DFT results

Q: What does r²SCAN give for the Ni-Pd-Pt compound NiPd4Pt2 in Cmmm, orthorhombic?
A: The interband ε2 at 3 eV is 10 and the interband ε2 at 5 eV is 4.6.

Q: What does r²SCAN give for the Ti-Rh-Pt compound Ti2RhPt6 in C2/m, monoclinic?
A: The interband ε2 at 0.5 eV is 74, the interband ε2 at 0.75 eV is 60, the interband ε2 at 1 eV is 54, the interband ε2 at 1.25 eV is 54, the interband ε2 at 1.5 eV is 46 and the interband ε2 at 2 eV is 34.

Task: estimate the r²SCAN result for the Ni-Pt-Zn compound Ni4PtZn5 in P4/mmm, tetragonal.
Answer: interband ε2 at 3 eV 8.3 and interband ε2 at 5 eV 7.8

Task: estimate the r²SCAN result for Ti5NbFe4 in P4/mmm.
Answer: interband ε2 at 3 eV 31 and interband ε2 at 5 eV 11

Task: estimate the r²SCAN result for the Sc-Pt-Ga compound Sc3Pt2Ga9 in Immm, orthorhombic.
Answer: interband ε2 at 0.5 eV 32, interband ε2 at 0.75 eV 27, interband ε2 at 1 eV 31, interband ε2 at 1.25 eV 29, interband ε2 at 1.5 eV 27 and interband ε2 at 2 eV 27

Q: What does r²SCAN give for ordered AuSn0.5Ge0.5 in R-3m, rhombohedral?
A: The interband ε2 at 3 eV is 6.3 and the interband ε2 at 5 eV is 3.3.

Q: What does r²SCAN+rVV10 give for Ba2La3S6 in C2/m?
A: The interband ε2 at 3 eV is 0.23 and the interband ε2 at 5 eV is 4.9.

Q: What does r²SCAN give for CeCo2As2 (cerium cobalt arsenide) in I4/mmm, tetragonal?
A: The interband ε2 at 0.5 eV is 49, the interband ε2 at 0.75 eV is 44, the interband ε2 at 1 eV is 32, the interband ε2 at 1.25 eV is 27, the interband ε2 at 1.5 eV is 23 and the interband ε2 at 2 eV is 17.